{"formula": "anatase TiO2", "sg": "I41/amd", "case": "Cu on Ti's site, charge -2, spin 1/2, about C2v symmetry, nucleus: Ti with 6 O at 1.86 to 2.01 Å, 3.71 Å from the atom with the most spin, mean of 2 alike", "xc": "PBEsol on HSE06 geometries", "remark": "hardly checked against measurements for such a metal", "A_iso(⁴⁷Ti) [MHz]": -1.19, "axial component of the ⁴⁷Ti hyperfine tensor, (A∥ − a_iso)/2 [MHz]": -0.62}